Ni solute at the Σ13 (320)/[001] symmetrical tilt grain boundary of fcc Cu, substituting for Cu 2.5 Å from the boundary plane, one solute atom per 0.69 nm² / r2SCAN (remark: this method missed its lab check) / segregation energy from a substitutional site in bulk Cu (negative if bound): 0.03 eV